Computed values

Crystal & Case & Functional & Remark & E$_{C}$ at 0.33 of ΓZ minus E$_{CBM}$ (undoped host) [eV] & Change on doping in the energy of the conduction valley at 0.33 of the way from Γ to Z relative to the band edge [eV] \\
\hline
Si$_{3}$Ge (P-4m2) with a substitutional Ga concentration of 2.5×10²⁰/cm³ (0.694% of Si lattice sites) & ordered alloy, periodic neutral dopants, site beside 2 Si and 2 Ge, undoped r2SCAN lattice, site symmetry mm2, no SOC & r²SCAN & not checked against measurements; another form is close in energy, and other methods may prefer it & 0.189 & -0.002 \\